Simulation summary

With DD-PBE0 on HSE06 geometries, we obtain for the Ge-Y pair (Ge_La–Y_La) in A-La2O3 (charge 0, spin 1/2, about Cs symmetry, nucleus: La with 7 O at 2.38 to 2.78 Å, 3.93 Å from the atom with the most spin, mean of 2 alike) (remark: this charge is never the stable one; the isotropic part lacks core polarization) an isotropic hyperfine constant a_iso of ¹³⁹La of 8.64 MHz and a lanthanum-139 axial hyperfine parameter b (with A∥ = a + 2b) of 1.15 MHz.